Computed values

r²SCAN gives PbAg2SiSTe3 [Cm] (remark: without LO-TO splitting) a top zone-centre optical mode of 480 cm⁻¹. HSE gives Co2AgSn4 [R-3m] (remark: without LO-TO splitting) a top zone-centre optical mode of 218 cm⁻¹. HSE gives MoNiAl2 [Fm-3m] ((001) biaxial strain, ε = +3%) (remark: without LO-TO splitting) a top zone-centre optical mode of 315 cm⁻¹. SevenNet-l3i5 (machine-learned potential) predicts that HfPdCuIn [F-43m] (remark: without LO-TO splitting) has a top zone-centre optical mode of 159 cm⁻¹. GGA-PBEsol gives cadmium metatantalate [C2/m] (remark: without LO-TO splitting) a top zone-centre optical mode of 833 cm⁻¹. GGA-PBEsol predicts that Ge2Si3C3 [P3m1] (remark: without LO-TO splitting) has a top zone-centre optical mode of 799 cm⁻¹. PET-OMAD-S (machine-learned potential) predicts that CuAgZnSiS4 [I-4] (remark: without LO-TO splitting) has a top zone-centre optical mode of 488 cm⁻¹. GGA-PBEsol gives BaMgAg2Al [Imm2] (remark: without LO-TO splitting) a top zone-centre optical mode of 258 cm⁻¹. GGA-PBEsol gives NbWC [P4/nmm] (remark: without LO-TO splitting) a top zone-centre optical mode of 712 cm⁻¹. r²SCAN predicts that Na2HgSe2 [I4/mmm] ((001) biaxial strain, ε = -0.8%) (remark: without LO-TO splitting) has a top zone-centre optical mode of 257 cm⁻¹. GGA-PBEsol gives TaZrCN [Pmm2] (remark: without LO-TO splitting) a top zone-centre optical mode of 741 cm⁻¹. GGA-PBEsol gives CuAu-ordered Ga0.5Al0.5N [P-4m2] (pressurized to 8 GPa) (remark: without LO-TO splitting) a top zone-centre optical mode of 719 cm⁻¹. HSE gives TiPt6Pd [P4/mmm] ((001) biaxial strain, ε = -1%) (remark: without LO-TO splitting) a top zone-centre optical mode of 211 cm⁻¹. r²SCAN gives PbBiVO5 [P-1] (uniaxial strain ε = -1.5% along [001]) (remark: without LO-TO splitting) a top zone-centre optical mode of 861 cm⁻¹. GGA-PBEsol predicts that BaCdTiSe4 [P4/nbm] (remark: without LO-TO splitting) has a top zone-centre optical mode of 340 cm⁻¹. SevenNet-l3i5 (machine-learned potential) predicts that Sr2CaGaN3 [P4/mmm] (remark: without LO-TO splitting) has a top zone-centre optical mode of 834 cm⁻¹.